Relaxed structures from a DFT study of the gas-phase ligand exchange Ni(Me-amd)2 + SiH2Cl2 → Ni(Me-amd)Cl + SiH2ClN(C(CH3)(NCH3))(CH3); Me-amd: N,N'-dimethylacetamidinate

They can include metastable forms and fragments. Learned potentials proposed many of the starting structures.

A free molecule (4 C, 1 Cl, 9 H, 2 N and 1 Ni atoms, triplet), relaxed in ωB97X-D3(BJ):
17
pbc="F F F"
Ni -0.25 0.555 -2.172
C -2.357 -0.606 0.114
H -2.677 0.022 0.964
H -2.277 -1.65 0.466
H -3.152 -0.571 -0.643
N -1.129 -0.135 -0.484
C 0.02 -0.028 0.13
C 0.302 -0.369 1.564
H 1.09 -1.135 1.619
H -0.593 -0.741 2.079
H 0.674 0.521 2.094
N 0.967 0.445 -0.714
C 2.336 0.658 -0.306
H 2.827 -0.277 0.02
H 2.909 1.052 -1.157
H 2.42 1.389 0.519
Cl -1.11 0.868 -4.093

A free molecule (4 C, 1 Cl, 9 H, 2 N and 1 Ni atoms, singlet), relaxed in ωB97X-D3(BJ):
17
pbc="F F F"
Ni -0.224 0.607 -2.046
C -2.325 -0.512 -0.042
H -2.598 0.344 0.6
H -2.417 -1.438 0.552
H -3.055 -0.567 -0.86
N -1.003 -0.387 -0.612
C 0.122 -0.286 0.074
C 0.276 -0.496 1.551
H 1.204 -1.043 1.768
H -0.575 -1.051 1.967
H 0.337 0.481 2.057
N 1.098 0.104 -0.747
C 2.371 0.592 -0.263
H 2.883 -0.163 0.358
H 3.025 0.81 -1.118
H 2.276 1.518 0.336
Cl -1.397 1.487 -3.574

The products' complex (8 C, 2 Cl, 20 H, 4 N, 1 Ni and 1 Si atoms, singlet), relaxed in ωB97X-D3(BJ):
36
pbc="F F F"
Ni 1.111 0.905 0.471
C -3.119 -0.357 -0.813
H -3.136 -0.408 -1.912
H -3.234 -1.379 -0.431
H -3.984 0.218 -0.451
N -1.841 0.185 -0.333
C -1.35 1.313 -0.914
C -2.274 2.072 -1.843
H -2.132 1.741 -2.885
H -2.064 3.146 -1.801
H -3.325 1.921 -1.577
N -0.136 1.739 -0.709
C 0.328 2.936 -1.415
H 0.094 2.89 -2.49
H -0.108 3.853 -0.986
H 1.412 3.014 -1.292
C 0.447 -1.616 -1.195
H 0.012 -2.626 -1.083
H -0.226 -1.029 -1.832
H 1.417 -1.7 -1.711
N 0.574 -0.947 0.095
C 1.626 -1.383 0.919
C 1.988 -2.829 1.049
H 1.084 -3.406 1.298
H 2.748 -2.994 1.823
H 2.373 -3.211 0.091
N 2.136 -0.361 1.497
C 3.174 -0.298 2.495
H 2.761 0.149 3.411
H 3.963 0.377 2.134
H 3.603 -1.285 2.726
Cl -3.005 -0.482 2.286
Si -1.19 -0.699 1.08
H -1.378 -2.167 0.948
H -0.389 0.009 2.099
Cl 2.041 2.709 1.25

An intermediate (8 C, 2 Cl, 20 H, 4 N, 1 Ni and 1 Si atoms, singlet), relaxed in ωB97X-D3(BJ):
36
pbc="F F F"
Ni 0.203 0.388 0.783
C -2.423 -1.14 1.229
H -2.066 -2.024 0.668
H -3.046 -0.54 0.552
H -3.075 -1.488 2.048
N -1.334 -0.324 1.728
C -0.463 -0.83 2.601
C -0.658 -2.1 3.374
H -0.053 -2.107 4.29
H -1.713 -2.252 3.637
H -0.334 -2.944 2.742
N 0.658 -0.123 2.572
C 1.892 -0.612 3.151
H 2.246 -1.536 2.662
H 2.669 0.157 3.032
H 1.78 -0.804 4.231
C 1.632 0.342 -3.553
H 1.668 1.313 -4.071
H 1.09 -0.388 -4.173
H 2.667 -0.013 -3.452
N 1.045 0.451 -2.222
C -0.196 0.942 -2.031
C -0.973 1.359 -3.253
H -2.029 1.54 -3.029
H -0.909 0.587 -4.031
H -0.539 2.284 -3.666
N -0.66 1.066 -0.819
C -1.934 1.745 -0.591
H -2.101 1.808 0.491
H -2.785 1.2 -1.032
H -1.926 2.77 -0.996
Cl 3.088 2.254 -1.184
Si 2.159 0.298 -0.856
H 3.424 -0.414 -1.063
H 1.731 0.898 0.5
Cl 1.264 -1.762 -0.27
